Computed values

We ran LDA on r²SCAN+rVV10 geometries on a T-phase (P42/nmc) Hf0.5Zr0.5O2 (101) film with 6 layers of metal ions and vacuum on both sides (indexed on a 3.6 × 3.6 × 5.2 Å cell, Hf and Zr in alternate planes, bare, doped with 1 Y for Hf and 1 interstitial H per 45 Å² cell, dopants in the second cation layer) (remark: not checked against measurements; the doped film is only metastable) and found that its energy of solution with bixbyite Y2O3 and H2O as reactants and monoclinic HfO2 as product is -0.458 eV per Y and its dopant-induced shift in the vacuum-level step ΔE_vac (dopant side minus far side) is 0.02 eV.
When a free-standing (101) film of 6 cation layers cut from anatase (I41/amd) TiO2 (2×1 cell, bare, doped with 2 Y for Ti and 1 O vacancy per 39 Å² cell, dopants in the middle layers) is calculated with r²SCAN on r²SCAN+rVV10 geometries (remark: not checked against measurements), the solution energy (taking up bixbyite Y2O3 and giving off rutile TiO2) is 1.028 eV per Y and the doping-induced change in vacuum-level offset (absolute value) is 0.18 eV.